monoclinic Sr7Mn7O20 (space group No. 10) by r2SCAN+U -> distance to the next valence band of its spin 0.03 eV
TlCuBr5 (space group C2/c) by r2SCAN+rVV10 -> distance to the next valence band of its spin 0.11 eV
cubic Ca2VH6 (space group No. 225) by r2SCAN -> distance to the next valence band of its spin 0.00 eV
tetragonal KTlVCl4 (space group No. 107) by r2SCAN+U+rVV10 -> distance to the next valence band of its spin 0.00 eV
Ba3Fe2Ga2Al2O12 (space group P21) by r2SCAN+U -> distance to the next valence band of its spin 0.01 eV
orthorhombic Ni6OF11 (space group No. 38) by r2SCAN+U -> distance to the next valence band of its spin 0.35 eV
C26H32N10NiS2 (space group P-1) by r2SCAN+rVV10 -> distance to the next valence band of its spin 0.28 eV, distance to the valence top of the other spin 0.22 eV
K2U3N6 (space group C2/m) by r2SCAN -> distance to the next valence band of its spin 1.22 eV
Tl3Mg2NpSe6 (space group C2/m) by r2SCAN+rVV10 -> distance to the next valence band of its spin 0.07 eV
trigonal LaYNpO6 (space group No. 163) by r2SCAN -> distance to the next valence band of its spin 0.00 eV, distance to the valence top of the other spin 0.69 eV
rhombohedral FeTi3Sb2(PO4)6 (space group No. 146) by r2SCAN+U -> distance to the next valence band of its spin 0.03 eV, distance to the valence top of the other spin 0.45 eV
Na2NiGaF7 (space group Imma) by r2SCAN+U -> distance to the next valence band of its spin 0.16 eV
monoclinic Sr3Cr2TiO9 (space group No. 5) by r2SCAN+U -> distance to the next valence band of its spin 0.03 eV
monoclinic Cm2O2(SO4) (space group No. 15) by r2SCAN -> distance to the next valence band of its spin 0.13 eV
orthorhombic Tl2PbPuF8 (space group No. 47) by r2SCAN -> distance to the next valence band of its spin 0.01 eV
rhombohedral MgMn(CO3)2 (space group No. 148) by r2SCAN+U -> distance to the next valence band of its spin 0.01 eV